First-principles data

Compound, Space group, Case, experiment, Functional, Remark, Result
CsRbAs2F8, No. 5, -, -, r2SCAN, -, bulk modulus 17 GPa
Ta2V4N3, C2/m, -, -, PBEsol, -, density of states within about 0.4 eV of the Fermi level 0.589 states/eV per atom; shear modulus (Hill average) 143.5 GPa; Young's modulus (Hill average) 368.9 GPa; highest zone-centre vibration of the computed cell 723.1 cm⁻¹; energy of mixing from Ta2N and V2N in the P-31m structure 43.33 meV/atom; Poisson's ratio (Hill average) 0.285
PtTeBr2, No. 11, -, -, rVV10, -, hole mass (harmonic mean over directions) 0.773 m_e
Mg4PtZnGe2, P-6m2, -, -, PBEsol, -, bulk modulus 71 GPa
BaSrPd2Ga2Sn4, No. 38, -, -, PET-OMat-S (machine-learned potential), -, volume 25.5 Å³/atom
W2Si3C5, No. 156, -, -, PBEsol, -, calculated band gap 0.00 eV
zinc telluride, -, -1.2% [001] uniaxial strain, unstrained ZnTe (F-43m): band gap = 2.28 eV (298 K), DD-RSH-CAM, -, calculated band gap 2.39 eV
Au2InSn intermetallic, No. 160, -, -, HSE06, -, calculated band gap 0.00 eV
ordered Zr2In0.5Al0.5, No. 187, -, -, PBEsol, -, "elastic constant C33 207.1 GPa; elastic constant C44 52.50 GPa; Drude plasma energy (mean over directions) 3.604 eV; Drude plasma energy (in the basal plane) 2.979 eV; Drude plasma energy (along c) 4.606 eV; resistivity times mean free path, ρλ (mean over directions) 12.42 10⁻¹⁶ Ω m²"
strontium yttrium scandium telluride SrYScTe4, No. 10, +1.6% isotropic strain within the (001) plane, -, GW (G0W0@r²SCAN), -, calculated band gap 1.83 eV
Mg3Hf2TiIr3Ga3, No. 44, +3.6% isotropic strain within the (001) plane, -, r2SCAN, -, volume 16.1 Å³/atom
BaCaZnBiAs, No. 36, -, -, r2SCAN, doubtful: the gap is so narrow that the bands may be inverted, hole mass (harmonic mean over directions) 0.234 m_e
NaBO2, Cc, -, NaBO2 (R-3c): formation enthalpy = -2.531 eV/atom (298 K), MACE-MPA-0 (machine-learned potential), -, formation energy -2.39 eV/atom
GaInAl2O6, P-3m1, -, -, PBEsol, -, elastic constant C13 126.5 GPa; elastic constant C33 343.0 GPa; elastic constant C44 118.4 GPa; Poisson's ratio (Hill average) 0.299; longitudinal speed of sound in a polycrystal 7.795 km/s; transverse speed of sound in a polycrystal 4.170 km/s
yttrium manganese cobalt germanide YMnCoGe2, No. 22, -, -, LDA, doubtful: the result may owe much to the strain of another method's geometry, net magnetic moment 0.60 μB/atom
BaAu, R-3m, -, -, LDA, -, "Drude plasma energy (in the basal plane) 3.002 eV; resistivity times mean free path, ρλ (mean over directions) 35.11 10⁻¹⁶ Ω m²; resistivity times mean free path, ρλ (in the basal plane) 36.01 10⁻¹⁶ Ω m²; resistivity times mean free path, ρλ (along c) 33.45 10⁻¹⁶ Ω m²"
GaAlNAs, R3m, +1.2% shear strain between [0001] and [11-20], -, r2SCAN, -, "density of states within about 0.2 eV of the Fermi level 0.100 states/eV per atom; Drude plasma energy (mean over directions) 1.809 eV; resistivity times mean free path, ρλ (mean over directions) 69.74 10⁻¹⁶ Ω m²; energy relative to the unstrained cell 0.356 meV/atom; shear stress 0.590 GPa"
ordered MgSe0.75Te0.25, No. 8, -1% [010] uniaxial strain, -, PBEsol, without LO-TO splitting, highest zone-center phonon frequency 306 cm-1
CaIrGaMg, R3m, -, -, PET-OMAD-S (machine-learned potential), -, shear modulus (Hill average) 17.04 GPa; Young's modulus (Hill average) 45.49 GPa; elastic constant C11 104.3 GPa; elastic constant C12 69.13 GPa; elastic constant C13 17.88 GPa; elastic constant C33 50.03 GPa
La2Pd2PBiO2, No. 99, under an applied pressure of 2.5 GPa, -, PBEsol+DMFT, -, largest lasting moment of a d shell in the paramagnet 0.029 μB; largest instantaneous moment of a d shell 0.762 μB; mass enhancement of the quasiparticles 1.019
MgHg2SSe2, Immm, -, -, mTASK, -, density of states within about 0.2 eV of the Fermi level 0.230 states/eV per atom
copper gallium aluminum telluride CuGa4AlTe8, No. 111, -, -, PBEsol, -, volume 29.3 Å³/atom
Cu2Ga2STe3, No. 5, -, -, r²SCAN+SOC, -, volume 24.9 Å³/atom
magnesium zinc tungsten arsenide MgZn2WAs4, No. 121, -, -, HSE06, -, calculated band gap 0.00 eV
NbTa2W3 intermetallic, No. 38, -, -, HSE06, -, calculated band gap 0.00 eV
ZnHfN2, P3m1, +3% uniaxial strain along [0001], -, GW (G0W0@r²SCAN), -, calculated smallest direct gap 3.295 eV
Hg2Zn3S3Se2, No. 160, -, -, r²SCAN+D3(BJ), doubtful: it includes the strain energy of another functional's geometry, formation energy -0.63 eV/atom
rubidium silver aluminum chloride Rb2AgAlCl6, No. 225, -, -, r2SCAN, without LO-TO splitting, highest zone-center phonon frequency 326 cm-1
HfTiSe2Te2, No. 156, -, -, rVV10, -, lowest optical phonon at the zone centre (negative if imaginary) 22.85 cm⁻¹
bismuth tetratitanate, No. 12, -1% isotropic strain within the (001) plane, "unstrained Bi2Ti4O11 (C2/c): density = 6.1 g/cm³ (single crystal, pycnometric)", HSE06, -, lattice constant a 14.57 Å; lattice constant b 3.722 Å; lattice constant c 10.16 Å; density 6.393 g/cm³; mean distance to the nearest neighbour 1.929 Å; shortest distance from Bi to its first shell of neighbours 2.126 Å
SrAl2C2, P-3m1, +2.4% biaxial strain in the (0001) plane, -, Hartree-Fock, -, calculated band gap 6.82 eV
Cs2AuBi intermetallic, No. 63, -, -, PBEsol, -, volume 42.2 Å³/atom